Calculated properties

Task: estimate the r2SCAN meta-GGA result for Ta_Nb in Ti2NbAl3 (P-3m1, No. 164) (sublattice concentration 1/6).
Answer: lattice constant a 4.531 Å, lattice constant c 5.503 Å, mean distance from the doped site to its 14 nearest neighbours 2.909 Å and change in volume per atom -0.013 %